Simulation summary

When a hole trapped by its own lattice distortion in orthorhombic Cu3PS4 (Pmn2_1, #31) is calculated with r²SCAN (remark: no self-trapped carrier was found), the trapping energy is 0.00 eV.
We ran r2SCAN+rVV10 on a hole trapped by its own lattice distortion in rhombohedral RhGeTe3 (R-3, #148) (remark: no self-trapped carrier was found) and found that its trapping energy is 0.00 eV.